First-principles data

[r2SCAN+rVV10] cubic LaRh2 (100) with a tetragonal In (110) overlayer: work of separation = 2.85 J/m², shortest distance across = 2.67 Å, contact potential = 0.721 eV